First-principles data

| compound | symmetry | method | result |
|---|---|---|---|
| Au3Sn2Bi | P2_1/m | r²SCAN | unscreened free-carrier plasma energy ħω_p 6.41 eV; smallest principal Drude plasma energy ħω_p 5.99 eV; lowest bulk plasmon energy 10.74 eV; localized surface plasmon resonance quality factor −ε1/ε2 at 633 nm 1.5; αs (opaque sample) 17 %; fraction of daylight transmitted by a 10-nm-thick film 18 % |
| CaPtIn3 | I4mm | r²SCAN | unscreened free-carrier plasma energy ħω_p 5.96 eV; smallest principal Drude plasma energy ħω_p 5.83 eV; lowest bulk plasmon energy 11.45 eV; localized surface plasmon resonance quality factor −ε1/ε2 at 633 nm 0.18; αs (opaque sample) 36 %; fraction of daylight transmitted by a 10-nm-thick film 25 % |
| ZrAuZn2 | Cmcm | r²SCAN | unscreened free-carrier plasma energy ħω_p 3.97 eV; smallest principal Drude plasma energy ħω_p 3.33 eV; lowest bulk plasmon energy 13.79 eV; αs (opaque sample) 42 %; fraction of daylight transmitted by a 10-nm-thick film 22 %; hyperbolic window width 0.00 eV |
| NbPdAu | I4mm | r²SCAN | unscreened free-carrier plasma energy ħω_p 6.00 eV; smallest principal Drude plasma energy ħω_p 5.24 eV; lowest bulk plasmon energy 11.34 eV; localized surface plasmon resonance quality factor −ε1/ε2 at 633 nm 0.62; αs (opaque sample) 32 %; fraction of daylight transmitted by a 10-nm-thick film 27 % |
| Y4ScMg | P4/mmm | r²SCAN | unscreened free-carrier plasma energy ħω_p 2.53 eV; smallest principal Drude plasma energy ħω_p 1.54 eV; lowest bulk plasmon energy 11.98 eV; localized surface plasmon resonance quality factor −ε1/ε2 at 633 nm 0.02; αs (opaque sample) 46 %; fraction of daylight transmitted by a 10-nm-thick film 30 % |
| Zr6PtGe2 | P-62m | r²SCAN | unscreened free-carrier plasma energy ħω_p 3.09 eV; smallest principal Drude plasma energy ħω_p 2.12 eV; lowest bulk plasmon energy 16.31 eV; localized surface plasmon resonance quality factor −ε1/ε2 at 633 nm 0.12; αs (opaque sample) 42 %; fraction of daylight transmitted by a 10-nm-thick film 23 % |
| CuGa4Al | I4/mcm | r²SCAN | unscreened free-carrier plasma energy ħω_p 7.02 eV; smallest principal Drude plasma energy ħω_p 6.20 eV; lowest bulk plasmon energy 14.60 eV; localized surface plasmon resonance quality factor −ε1/ε2 at 633 nm 0.85; αs (opaque sample) 19 %; fraction of daylight transmitted by a 10-nm-thick film 8 % |
| Sr2RhCu3 | Fmmm | r²SCAN | unscreened free-carrier plasma energy ħω_p 3.88 eV; smallest principal Drude plasma energy ħω_p 3.32 eV; lowest bulk plasmon energy 7.12 eV; αs (opaque sample) 48 %; fraction of daylight transmitted by a 10-nm-thick film 31 %; hyperbolic window width 0.00 eV |
| La6Pt13Zn4 | Im-3m | r²SCAN | unscreened free-carrier plasma energy ħω_p 2.62 eV; lowest bulk plasmon energy 12.49 eV; αs (opaque sample) 45 %; fraction of daylight transmitted by a 10-nm-thick film 29 %; interband ε2 averaged over 800–2500 nm 40 |
| YTeS | Immm | r²SCAN+rVV10 | unscreened free-carrier plasma energy ħω_p 4.34 eV; smallest principal Drude plasma energy ħω_p 0.22 eV; lowest bulk plasmon energy 2.63 eV; interband threshold energy Eib 0.94 eV; photon-energy span of the clear window above the plasmon 0.00 eV; αs (opaque sample) 59 % |
| MgRh2In | Fm-3m | r²SCAN | unscreened free-carrier plasma energy ħω_p 5.59 eV; lowest bulk plasmon energy 14.55 eV; localized surface plasmon resonance quality factor −ε1/ε2 at 633 nm 0.12; αs (opaque sample) 41 %; fraction of daylight transmitted by a 10-nm-thick film 29 %; interband ε2 averaged over 800–2500 nm 18 |
| Hf3Zn4Ga2 | C2/m | r²SCAN | unscreened free-carrier plasma energy ħω_p 4.14 eV; smallest principal Drude plasma energy ħω_p 3.44 eV; lowest bulk plasmon energy 15.90 eV; αs (opaque sample) 49 %; fraction of daylight transmitted by a 10-nm-thick film 26 %; hyperbolic window width 0.00 eV |
| CuAu3Al2 | C2/m | r²SCAN | unscreened free-carrier plasma energy ħω_p 5.83 eV; smallest principal Drude plasma energy ħω_p 5.41 eV; localized surface plasmon resonance quality factor −ε1/ε2 at 633 nm 0.52; αs (opaque sample) 31 %; fraction of daylight transmitted by a 10-nm-thick film 23 %; hyperbolic window width 0.00 eV |
| Ca2AgZn4Al3 | P-4m2 | r²SCAN | unscreened free-carrier plasma energy ħω_p 6.09 eV; smallest principal Drude plasma energy ħω_p 5.78 eV; lowest bulk plasmon energy 12.28 eV; localized surface plasmon resonance quality factor −ε1/ε2 at 633 nm 0.87; αs (opaque sample) 30 %; fraction of daylight transmitted by a 10-nm-thick film 36 % |
| BaPdSn2 | R-3m | r²SCAN | unscreened free-carrier plasma energy ħω_p 3.97 eV; smallest principal Drude plasma energy ħω_p 2.78 eV; lowest bulk plasmon energy 11.21 eV; αs (opaque sample) 53 %; fraction of daylight transmitted by a 10-nm-thick film 40 %; hyperbolic window width 0.00 eV |
| SrPd3Si2 | P6/mmm | r²SCAN | unscreened free-carrier plasma energy ħω_p 5.04 eV; smallest principal Drude plasma energy ħω_p 3.83 eV; lowest bulk plasmon energy 13.89 eV; localized surface plasmon resonance quality factor −ε1/ε2 at 633 nm 0.42; αs (opaque sample) 41 %; fraction of daylight transmitted by a 10-nm-thick film 40 % |
| SrLaIr4 | F-43m | r²SCAN | unscreened free-carrier plasma energy ħω_p 3.13 eV; lowest bulk plasmon energy 12.66 eV; localized surface plasmon resonance quality factor −ε1/ε2 at 633 nm 0.40; αs (opaque sample) 33 %; fraction of daylight transmitted by a 10-nm-thick film 18 %; interband ε2 averaged over 800–2500 nm 60 |
| PdCu3Al2 | C2/m | r²SCAN | unscreened free-carrier plasma energy ħω_p 6.71 eV; smallest principal Drude plasma energy ħω_p 5.96 eV; lowest bulk plasmon energy 16.91 eV; localized surface plasmon resonance quality factor −ε1/ε2 at 633 nm 0.91; αs (opaque sample) 28 %; fraction of daylight transmitted by a 10-nm-thick film 38 % |
| ScRuPdZn | Pmmm | r²SCAN | unscreened free-carrier plasma energy ħω_p 4.68 eV; smallest principal Drude plasma energy ħω_p 3.97 eV; lowest bulk plasmon energy 12.88 eV; αs (opaque sample) 45 %; fraction of daylight transmitted by a 10-nm-thick film 19 %; hyperbolic window width 0.00 eV |
| Mg6Rh5 | Immm | r²SCAN | unscreened free-carrier plasma energy ħω_p 4.64 eV; smallest principal Drude plasma energy ħω_p 3.94 eV; lowest bulk plasmon energy 6.98 eV; localized surface plasmon resonance quality factor −ε1/ε2 at 633 nm 0.44; αs (opaque sample) 37 %; fraction of daylight transmitted by a 10-nm-thick film 32 % |
| La2Zn3Ga5 | P-4m2 | r²SCAN | unscreened free-carrier plasma energy ħω_p 3.72 eV; smallest principal Drude plasma energy ħω_p 2.97 eV; lowest bulk plasmon energy 13.23 eV; localized surface plasmon resonance quality factor −ε1/ε2 at 633 nm 0.16; αs (opaque sample) 36 %; fraction of daylight transmitted by a 10-nm-thick film 17 % |
| ordered ScHf0.5Zr0.5 | R3m | r²SCAN | unscreened free-carrier plasma energy ħω_p 2.95 eV; smallest principal Drude plasma energy ħω_p 2.23 eV; lowest bulk plasmon energy 14.93 eV; localized surface plasmon resonance quality factor −ε1/ε2 at 633 nm 0.22; αs (opaque sample) 41 %; fraction of daylight transmitted by a 10-nm-thick film 27 % |
| La8AgZn2 | C2/m | r²SCAN | unscreened free-carrier plasma energy ħω_p 2.40 eV; smallest principal Drude plasma energy ħω_p 2.16 eV; lowest bulk plasmon energy 10.60 eV; localized surface plasmon resonance quality factor −ε1/ε2 at 633 nm 0.56; αs (opaque sample) 32 %; fraction of daylight transmitted by a 10-nm-thick film 21 % |
| La4AuBr5 | C2/m | r²SCAN+rVV10 | unscreened free-carrier plasma energy ħω_p 1.70 eV; smallest principal Drude plasma energy ħω_p 0.69 eV; lowest bulk plasmon energy 10.07 eV; αs (opaque sample) 71 %; fraction of daylight transmitted by a 10-nm-thick film 74 %; hyperbolic window width 0.17 eV |
| Mg5Ga2 | Ibam | r²SCAN | unscreened free-carrier plasma energy ħω_p 5.11 eV; smallest principal Drude plasma energy ħω_p 4.99 eV; lowest bulk plasmon energy 12.50 eV; localized surface plasmon resonance quality factor −ε1/ε2 at 633 nm 0.65; αs (opaque sample) 28 %; fraction of daylight transmitted by a 10-nm-thick film 11 % |
| TaNbVRh | P4mm | r²SCAN | unscreened free-carrier plasma energy ħω_p 4.46 eV; smallest principal Drude plasma energy ħω_p 3.64 eV; lowest bulk plasmon energy 12.78 eV; localized surface plasmon resonance quality factor −ε1/ε2 at 633 nm 0.17; αs (opaque sample) 35 %; fraction of daylight transmitted by a 10-nm-thick film 16 % |
| PdAg2Zn5 | I4/mmm | r²SCAN | unscreened free-carrier plasma energy ħω_p 8.16 eV; smallest principal Drude plasma energy ħω_p 7.43 eV; lowest bulk plasmon energy 10.93 eV; localized surface plasmon resonance quality factor −ε1/ε2 at 633 nm 0.96; αs (opaque sample) 22 %; fraction of daylight transmitted by a 10-nm-thick film 31 % |
| Pt2RhS6 | C2/m | r²SCAN+rVV10 | unscreened free-carrier plasma energy ħω_p 1.94 eV; smallest principal Drude plasma energy ħω_p 1.17 eV; lowest bulk plasmon energy 1.02 eV; photon-energy span of the clear window above the plasmon 0.00 eV; αs (opaque sample) 62 %; fraction of daylight transmitted by a 10-nm-thick film 36 % |
| Zr2VCo2 | Immm | r²SCAN | unscreened free-carrier plasma energy ħω_p 3.64 eV; smallest principal Drude plasma energy ħω_p 3.31 eV; lowest bulk plasmon energy 16.71 eV; localized surface plasmon resonance quality factor −ε1/ε2 at 633 nm 0.15; αs (opaque sample) 36 %; fraction of daylight transmitted by a 10-nm-thick film 16 % |
| Ti3GeN2 | P63/mmc | r²SCAN | unscreened free-carrier plasma energy ħω_p 3.63 eV; smallest principal Drude plasma energy ħω_p 3.47 eV; lowest bulk plasmon energy 16.03 eV; localized surface plasmon resonance quality factor −ε1/ε2 at 633 nm 0.69; αs (opaque sample) 34 %; fraction of daylight transmitted by a 10-nm-thick film 25 % |
| filled skutterudite PrFe4P12 | - | r²SCAN | unscreened free-carrier plasma energy ħω_p 1.56 eV; lowest bulk plasmon energy 19.89 eV; αs (opaque sample) 57 %; fraction of daylight transmitted by a 10-nm-thick film 23 %; interband ε2 averaged over 800–2500 nm 4.5 |
| MgTa2Ni9 | P4/mmm | r²SCAN | unscreened free-carrier plasma energy ħω_p 2.17 eV; smallest principal Drude plasma energy ħω_p 1.68 eV; lowest bulk plasmon energy 16.14 eV; αs (opaque sample) 38 %; fraction of daylight transmitted by a 10-nm-thick film 12 %; hyperbolic window width 0.00 eV |